Calculated properties

| compound | space group | case | method | remark | result |
|---|---|---|---|---|---|
| a-Ga-Zn-O (cation ratio Ga:Zn = 2:1) | - | Ga atom (bonded to 4 O; 3.65 Å from the defect) at an O vacancy (charge +2; the missing O was bonded to 2 Ga and 2 Zn; nearest metals Ga at 2.1 Å, Ga at 2.3 Å, Zn at 2.4 Å, Zn at 2.7 Å and Ga at 3.6 Å) | r2SCAN meta-GGA | such values missed their lab check; a learned potential made the glass | gallium-71 quadrupolar coupling C_Q 14.4 MHz; η (EFG) 0.84 |
| bare Al(111) | - | F atom (bonded to Mo; F-Mo 1.86 Å; one of 2 alike) of intact adsorbed MoF6, coverage 0.91 per nm² | r²SCAN+rVV10 | at best metastable, as a reacted form is lower | height relative to the topmost heavy atom of the surface before adsorption 4.4 Å |
| cubic GaP | - | silicon substituting for gallium neighboring oxygen substituting for phosphorus, charge 0, Cs symmetry, local vibrational mode: the 2nd highest of 6, an asymmetric P-Si-P stretch | r2SCAN meta-GGA | - | proportion of the vibrational mode's kinetic energy localised on the silicon of the defect 0.60; greater of the fractional contributions to the mode kinetic energy from the 2 P neighbours 2.27 Å away from the Si of the defect 0.18; kinetic energy fraction of the mode localized on the smaller contributor of the 2 P neighbors at 2.27 Å from the defect Si 0.18; tilt of the defect Si atom's oscillation direction away from ⟨110⟩ 0 deg |
| diamond cubic Si | Fd-3m | Ga on Si's site next to Se on Si's site, charge 0, spin 1/2, about C3v symmetry, nucleus: Si with 4 Si at 2.35 to 2.36 Å, 3.86 Å from the atom with the most spin, mean of 3 alike | r²SCAN on HSE06 geometries | probably depends on the cell's size | spin density integrated over the atom's Voronoi cell 0.009 electrons |
| hydroxylated hexagonal La2O3(0001), with 10.0 OH per nm² | - | surface O atom (bonded to H and 3 La; 0.2 Å below the adsorbate-free surface's top heavy atom) beside reacted SiHCl3 (split into Cl2HSi (on O) and Cl (on La)), coverage 0.83 per nm² | r²SCAN on r²SCAN+rVV10 geometries | one of several forms of this termination; the surface is metastable, as it has a lower form; other products may be lower | ground-state Bader charge of O -1.35 e |
| hydroxylated monoclinic HfO2(001), with 7.6 bridging OH per nm² | - | Ti atom (in C9H21O3Ti; bonded to 3 O, and to 3 O of the surface) of the adsorbed product of the step O-H* + Ti(OiPr)4 → O-Ti(OiPr)3* + iPrOH, coverage 0.95 per nm² | PBEsol ΔSCF on r²SCAN+rVV10 geometries | not checked against measurements; the product may have lower forms; less sure for a transition metal in a compound | core-level Ti 2p3/2 binding-energy shift (relative to Ti bonded to 4 O in gaseous Ti(OiPr)4) 0.21 eV |
| single Co adatom on the Ta(110) surface alloy with 25 at.% Ag in the outermost layer | - | - | transition-state theory on RPBE with r²SCAN+rVV10's prefactor | not checked against measurements; functionals disagree on its spin; the added element's arrangement is assumed | site-to-site jump frequency per path along the easiest direction at 25 °C 2.6e-07 s⁻¹; site-to-site jump frequency per path along the easiest direction at 100 °C 0.0017 s⁻¹; site-to-site jump frequency per path along the easiest direction at 250 °C 40 s⁻¹; site-to-site jump frequency per path along the easiest direction at 400 °C 11000 s⁻¹ |
| oxygen-vacancy–nitrogen complex near the interface of an amorphous SiO2 film on amorphous InGaZnO4 | - | 3.3 Å from interface 1 on the amorphous InGaZnO4 side | r2SCAN meta-GGA | one site in one model; includes a wider rearrangement of the stack; a lower structure may be missing; the passivant doesn't stay bonded at the defect; an unsure charge correction; not checked against measurements | ΔE of the passivation reaction with N2 molecules as reference, EF = midgap of a-InGaZnO4 (ΔE < 0 exothermic) 0.03 eV; energy change on passivation from NH3, evolving 3/2 H2, with the Fermi level at midgap of amorphous InGaZnO4 (exothermic < 0) 1.02 eV |
| dissociation equilibrium [Bi(NO3)(H2O)7]²⁺ ⇄ H⁺ + [Bi(NO3)(OH)(H2O)5]⁺ + H2O in aqueous medium | - | ligand, in any protonation state: nitrate | ωB97M-V/SMD//B3LYP-D4 with 12 explicit outer waters | this method missed its lab check; the method's mean absolute error on like measurements is 1.6 log units; a species often fell apart among outer waters; a species may have a lower form | pK_a at 25 °C 3.8; standard Gibbs free energy of reaction at 25 °C 21.6 kJ mol⁻¹ |
| beta-Ga2O3 | C2/m, no. 12 | interstitial hydrogen atom neighboring zinc substituting for gallium, charge +1, spin 1/2, on the Ga site with 4 O at a mean 1.84 Å, about C1 symmetry, nucleus: Ga with 4 O at 1.82 to 1.87 Å, 3.25 Å from the atom with the most spin | DD-PBE0 on HSE06 geometries | - | e²qQ/h for ⁶⁹Ga 19.9 MHz; spin density integrated over the atom's Voronoi cell -0.003 electrons |
| SiH3-SnH3 + HO2⁻ reaction in aqueous solution (Si–Sn bond oxidation, SiGeSn cluster model) | - | 1 M etchant, +3 explicit H2O, multi-step oxidation | ωB97M-V/SMD//B3LYP-D4 | this method missed its lab check | ΔG‡(25 °C, largest rise from reactants or any earlier minimum) 35.7 kJ mol⁻¹; per-bond log10 TST rate (rate in s⁻¹) for 1 M etchant at T = 25 °C 6.5 |
| the reaction MoCp2Cl2(g) + 5/3 O2(g) → Mo(s) + 4/3 CpH(g) + 10/3 CO(g) + 2 HCl(g) | - | - | RPBE//rev-vdW-DF2 | this method missed its lab check, putting depositions too far uphill | electronic energy of reaction -2.70 eV; Gibbs free energy change at 200 °C for gaseous reactants and products each at 1 bar -6.21 eV; Gibbs free energy change at 300 °C for gaseous reactants and products each at 1 bar -6.85 eV; Gibbs free energy change at 400 °C for gaseous reactants and products each at 1 bar -7.49 eV |
| amorphous 1:3:2 indium-gallium-zinc oxide | - | O atom (neighbours Ga at 1.80 Å (which has 5 O), Zn at 2.00 Å (5 O), In at 2.12 Å (5 O); 3.04 Å from the defect) at an O vacancy (charge +2; the missing O was bonded to 2 Ga and 1 Zn; nearest metals Ga at 1.9 Å, Zn at 2.1 Å, Ga at 2.6 Å, Ga at 3.2 Å and Zn at 3.3 Å) | r²SCAN with half a core hole | such values missed their lab check; a learned potential made the glass | O K-edge NEXAFS onset shift referenced to the same atom without the defect -0.94 eV; O K-edge NEXAFS centroid shift referenced to the same atom without the defect -0.06 eV |
| the gas-phase ligand exchange Ir(acac)(cod) + TiCl4 → Ir(cod)Cl + Ti(acac)Cl3 | - | acac: acetylacetonate, cod: 1,5-cyclooctadiene | PW6B95-D3(BJ)//ωB97X-D3(BJ) | not checked against measurements | 298 K enthalpy of the transition structure for elementary step 1 of 2 on the singlet PES relative to infinitely separated reactants -26.6 kJ mol⁻¹ |
| surface step Rh(COD)* + O* → Rh* + cyclo[CH(O)CH2CH2CHCHCH2CH2CH]* on Rh(100) | - | cod: 1,5-cyclooctadiene | harmonic transition-state theory on optB88-vdW//rev-vdW-DF2 | the same calculation in rev-vdW-DF2 missed its lab check on barriers; the saddle is only one stage's, and another may be higher; DFT didn't follow the whole path | log10 of the site-normalized forward rate constant in s⁻¹ at unit coverages, 200 °C -8.8; log10 of the site-normalized forward rate constant in s⁻¹ at unit coverages, 300 °C -5.2; log10 of the site-normalized forward rate constant in s⁻¹ at unit coverages, 400 °C -2.7; lg(k_rev/s⁻¹) at 300 °C, site-normalised, unit coverages 3.4 |
| interstitial O near the a-HfO2/a-InGaZnO4 interface | - | 1.1 Å into the amorphous InGaZnO4 from interface 1, bonded to 1 Hf + 1 O + 1 Zn at charge +2, bonded to 2 In + 1 Zn at charge -2, Fermi level at the VBM of amorphous InGaZnO4, against O2 molecules | HISS | one site in one model; includes a wider rearrangement of the stack; the defect moves or rebonds away from this site; not converged with the cell's size; not checked against measurements | defect formation energy in charge state +2 -2.83 eV; defect formation energy in charge state -1 2.03 eV; defect formation energy in charge state -2 4.41 eV |
| free-standing (-111) slab of monoclinic (P21/c) ZrO2 with 6 cation layers | - | 2 H2O per face per 44 Å² cell, 2 Al_Zr and 1 O vacancy, second-layer cation dopants | r²SCAN+rVV10 | not checked against measurements | dopant solution energy with corundum Al2O3 and monoclinic ZrO2 as reservoirs 1.102 eV per Al |
| Ru | P63/mmc | O-S pair (interstitial O and S on Ru's site), 96-site supercell | r2SCAN meta-GGA | - | O–S distance in the lowest-energy configuration found 2.07 Å |
| product complex (PC) for the ligand exchange Mo(CH3)Cl4(g) + Al(CH3)3(g) → Mo(CH3)2Cl3(g) + Al(CH3)2Cl(g) | - | doublet state | ωB97M-V//ωB97X-D3(BJ) | not checked against measurements | relative enthalpy ΔH at 298 K (isolated reactants taken as zero) -157.2 kJ mol⁻¹ |
| GaMe3 adsorbed on GaN(0001), with three Cl for every four top Ga atoms | - | coverage 0.95 per nm², reacted: split into GaC2H6Cl (with Cl from the surface, unbound) and CH3 (on Ga), 1 Ga-C bond opened | RPBE-D3//r²SCAN+rVV10 | not checked against measurements; the slab has an unscreened polarization field; other products may be lower | adsorption energy of the reacted state relative to the gas-phase molecule (negative if exothermic) -0.89 eV |
| adlayer of dmap on Al/Cu-terminated θ-CuAl2(101) | - | 1.41 nm² cell, dmap: 1-dimethylamino-2-propoxide | optB88-vdW//rev-vdW-DF2 | not checked against measurements | E_form per adsorbate (average), coverage 0.7 nm⁻², gas-phase references CH4, H2O, NH3 and H2 2.20 eV; E_form per adsorbate (average), coverage 1.4 nm⁻², gas-phase references CH4, H2O, NH3 and H2 2.47 eV; E_form per adsorbate (average), coverage 2.1 nm⁻², gas-phase references CH4, H2O, NH3 and H2 2.59 eV; E_form per adsorbate (average), coverage 4.3 nm⁻², gas-phase references CH4, H2O, NH3 and H2 2.95 eV |
| O vacancy near the amorphous Hf0.5Zr0.5O2/amorphous SiO2 interface | - | 1.2 Å into the amorphous Hf0.5Zr0.5O2 from interface 1, total charge +2, reaction: H in the O vacancy + H on a nearby anion → the vacancy + H2 | HSE06 + transition-state theory with a kT/h prefactor | one path at one site in one model; may include a change elsewhere in the stack; not checked against measurements | order of magnitude, log10(k/s⁻¹), of the forward rate with zero-point vibrational energy correction at 125 °C -0.7; order of magnitude, log10(k/s⁻¹), of the forward rate with zero-point vibrational energy correction at 400 °C 5.1; log10 of the backward rate constant in s⁻¹, including ZPE correction, at 125 °C -1.0; log10 of the backward rate constant in s⁻¹, including ZPE correction, at 400 °C 4.9 |
| H at an O vacancy site in amorphous In Zn oxide with In and Zn in the atomic ratio 5:1 | - | EF = E_CBM, μ referenced to ½O2 and ½H2 | HISS | a learned potential made the glass; not checked against measurements; some of its traps are shallow in r2SCAN, and may ionise in a larger cell; at some sites another trap is over 1 eV lower | σ of the defect formation energy E^f over all sampled sites for q = -1 0.56 eV |
| SiC | F-43m | P on C's site at the C core of the 30° Shockley partial, Burgers vector 1/6⟨112⟩, line along ⟨110⟩, glide plane (111), core structure: glide set, with its core atoms paired along the line, one defect per 12.3 Å of line | HSE06 on r²SCAN geometries | the same calculation in r2SCAN missed its lab check in Si | defect–dislocation interaction energy, attraction counted as positive, Fermi energy 0.53 eV above the valence band edge 1.24 eV; defect–dislocation interaction energy, attraction counted as positive, Fermi energy 2.23 eV above the valence band edge 1.24 eV |